Calculated properties

ScAl [Pm-3m], vacancy-mediated migration of Bi, initial configuration Bi on Sc site plus V(Sc), ground-state pair has Bi shifted to the Al site / PBEsol on r2SCAN geometries (remark: the same calculation in r2SCAN missed its lab check; the whole cell distorts, so it may depend on the cell's size; may not be converged with the cell's size; an upper bound) / diffusion activation energy at constant vacancy concentration 0.98 eV
OsAl [Pm-3m], vacancy-mediated migration of Ru, replacing osmium, with an osmium-site vacancy as its partner / PBEsol on r2SCAN geometries (remark: the same calculation in r2SCAN missed its lab check; an upper bound) / diffusion activation energy at constant vacancy concentration 2.95 eV
Ni2Al3 [P-3m1], vacancy-mediated migration of Ir, replacing aluminum, with an aluminum-site vacancy as its partner / PBEsol on r2SCAN geometries (remark: the same calculation in r2SCAN missed its lab check) / diffusion activation energy at constant vacancy concentration 1.05 eV
IrSi [Pnma], Ni migration by the vacancy mechanism, on Si's site, paired with a vacancy of Si, axes b < a < c / PBEsol on r2SCAN geometries (remark: the same calculation in r2SCAN missed its lab check; an upper bound) / diffusion activation energy at constant vacancy concentration 0.37 eV
Mo2C [Pbcn], vacancy-mediated migration of Be, Mo-site substitution plus Mo vacancy, a < c < b cell convention / RPBE on r2SCAN geometries (remark: the same calculation in r2SCAN missed its lab check) / diffusion activation energy at constant vacancy concentration 2.11 eV
NiAl [Pm-3m], vacancy-mediated migration of Ca, replacing aluminum, with an aluminum-site vacancy as its partner / r2SCAN meta-GGA (remark: this method missed its lab check) / diffusion activation energy at constant vacancy concentration 1.74 eV
TiB2 [P6/mmm], Pt migration by the vacancy mechanism, on Ti's site, paired with a vacancy of Ti / r2SCAN meta-GGA (remark: this method missed its lab check; may not be converged with the cell's size) / diffusion activation energy at constant vacancy concentration 4.59 eV
WC [P-6m2], vacancy-mediated migration of Ge, replacing carbon, with a carbon-site vacancy as its partner / RPBE on r2SCAN geometries (remark: the same calculation in r2SCAN missed its lab check) / diffusion activation energy at constant vacancy concentration 3.28 eV